DFT results

[DFT (PBEsol)] LaPd₂Al₃ (No. 191): formation energy from the elements = -0.85 eV/atom
[PET-OMat-S (machine-learned potential)] FePt₂Ni (No. 123): formation energy from the elements = -0.22 eV/atom
[DFT (PBEsol)] Ta₂NbVC₃ (No. 160), under an applied pressure of 10 GPa: volumetric strain = -3.369 %
[DFT (PBE)] Tb₂BiO₂ (No. 139), +3% (100) biaxial strain, out-of-plane dimension fixed (remark: doubtful): strain energy = 12.13 meV per atom
[DFT (PBE)] AgAlCr₄S₈ (No. 216): largest local spin magnetic moment μ_spin = 2.917 Bohr magnetons
[r2SCAN meta-GGA] NiHg₄ (No. 229), under an applied pressure of 4.5 GPa: softest optical mode frequency at q = 0 (negative if unstable) = 31.33 cm⁻¹
[PBE+D3] β-InSe (No. 194): softest optical mode frequency at q = 0 (negative if unstable) = 19.37 cm⁻¹
[DFT (PBEsol)] In6GaTe6Se (R3m), +2% biaxial strain in the (0001) plane, other dimensions held: density of states N(E) averaged over approximately EF ± 0.4 eV = 0.419 states/eV per atom, mean in-plane stress σ∥ (positive = tensile) = 1.973 GPa
[PET-OMAD-S+D3(BJ) (machine-learned potential)] CaCdBr4 (P2/m), -3% uniaxial strain along [001]: strain energy = 2.659 meV per atom, applied uniaxial stress (σ > 0 for tension) = -0.999 GPa
[DFT-LDA] MgLa₂WO₆ (No. 148), +3.6% (112̄0) biaxial strain: density of states N(E) averaged over approximately EF ± 0.2 eV = 0.497 states/eV per atom
[MACE-MPA-0 (machine-learned potential)] RhCo (R-3m), +2.4% biaxial strain in the (11-20) plane: strain energy = 19.34 meV per atom, mean in-plane stress σ∥ (positive = tensile) = 9.585 GPa
[r2SCAN meta-GGA] rock salt BaO (No. 225), under an applied pressure of 4 GPa: unit-cell edge length a = 5.495 Å, mass density = 6.137 g/cc, avg. NN distance rNN = 2.748 Å, distance from barium to the closest atom in its first coordination shell = 2.748 Å, d_max from Ba to its first coordination shell = 2.748 Å, volumetric strain = -4.669 %; vs expt.: BaO (Fm-3m) at ambient pressure: a = 5.52 Å; BaO (cubic, Fm-3m) at ambient pressure: density = 5.992 g/cm³ (single crystal, 298 K)
[r2SCAN meta-GGA] TiSn₃S₄Te₄ (No. 12), applied [100]–[010] shear of +1.8%: density of states N(E) averaged over approximately EF ± 0.4 eV = 0.341 states/eV per atom, strain energy = 0.676 meV per atom, shear stress τ = 0.431 GPa
[DFT (PBE)] WGeSi (No. 107), under uniaxial strain of -2.4% in the [110] direction: density of states N(E) averaged over approximately EF ± 0.2 eV = 0.195 states/eV per atom, Fermi velocity averaged over the Fermi surface = 4.739 10⁵ m/s, strain energy = 11.23 meV per atom, applied uniaxial stress (σ > 0 for tension) = -10.39 GPa
[rSCAN] TiSn₃S₈, free-standing 2D crystal, same cell size and shape as ZrSn₃S₈: ionization energy = 6.99 eV
[DFT (PBEsol)] Co₂PdNi₂ (No. 166): average volume per atom = 11.4 Å³/atom
[DFT (PBEsol)] L12 Pt₃Ga: density of states N(E) averaged over approximately EF ± 0.2 eV = 0.629 states/eV per atom, Fermi velocity averaged over the Fermi surface = 3.569 10⁵ m/s
[PBE+U] EuMgF₄ (No. 63): magnetization M = 1.17 μ_B/atom
[DFT-LDA] Sb2Ge3O9, sheet, +0.5% uniaxial strain in its plane, at right angles to a shortest lattice vector: electron effective mass = 5.55 m_e
[DFT (PBEsol)] ordered Ge₀.₉₃₇₅Si₀.₀₆₂₅ (No. 6), under an applied pressure of 1 GPa: d_max from Si to its first coordination shell = 2.421 Å, volumetric strain = -1.371 %
[PBE+D3(BJ)] SiC (No. 194): density of states N(E) averaged over approximately EF ± 0.2 eV = 0.110 states/eV per atom, ΔE relative to the WZ phase = 710.3 meV per atom
[PBE+D3(BJ)] BiSb₅Te₆ (No. 156), +1.6% (0001) biaxial strain: unit-cell edge length a = 4.386 Å, cell parameter along the c axis = 23.03 Å, mass density = 6.852 g/cc, avg. NN distance rNN = 3.048 Å, distance from tellurium to the closest atom in its first coordination shell = 3.026 Å, d_max from Te to its first coordination shell = 3.406 Å
[DFT (PBE)] MoGeSi (No. 107): average volume per atom = 14.6 Å³/atom
[PBEsol+D3(BJ)] Cd2Hg6S7Se (Cm): formation energy from the elements = -0.40 eV/atom
[Stillinger-Weber (force field)] ordered Cd₀.₅Zn₀.₅Se (No. 160), +2% (0001) biaxial strain: strain energy = 7.953 meV per atom, mean in-plane stress σ∥ (positive = tensile) = 2.489 GPa
[DFT-LDA] cubic Mo₄GaSe₈ (remark: doubtful: the smearing may have much effect on the result): magnetization M = 0.00 μ_B/atom
[PBE0] Sc2O3 (P-3m1): calculated min. direct gap = 6.427 eV; vs expt.: Sc2O3 (Ia-3): band gap = 5.9 eV (single crystal)
[DFT (PBE)] ordered Ga₀.₅Al₀.₅N (No. 156), -0.5% (0001) biaxial strain: unit-cell edge length a = 3.157 Å, cell parameter along the c axis = 20.60 Å, mass density = 4.660 g/cc, avg. NN distance rNN = 1.921 Å, distance from gallium to the closest atom in its first coordination shell = 1.940 Å, d_max from Ga to its first coordination shell = 1.985 Å
[vdW-DF] Ti₂TaNi₂PdGe₃ (No. 38), -0.75% (001) biaxial strain (remark: doubtful: the average over energy may be far from the value at the Fermi level itself, and can even change the other way): density of states N(E) averaged over approximately EF ± 0.2 eV = 0.595 states/eV per atom
[HSE06 hybrid DFT] W2S3Se, sheet, on the lattice of Re2S3Se: calculated min. direct gap = 2.329 eV
[r²SCAN+rVV10] CrHf₄NbN₆ (No. 164), uniaxial [0001] strain of +2.4%, laterally clamped: density of states N(E) averaged over approximately EF ± 0.4 eV = 0.302 states/eV per atom, spin polarization around the Fermi energy = -3.01 %, largest local spin magnetic moment μ_spin = 2.334 Bohr magnetons
[r2SCAN meta-GGA] TiZrNTe₂, free-standing 2D crystal, +1.5% in-plane biaxial strain: density of states N(E) averaged over approximately EF ± 0.2 eV = 0.376 states/eV per atom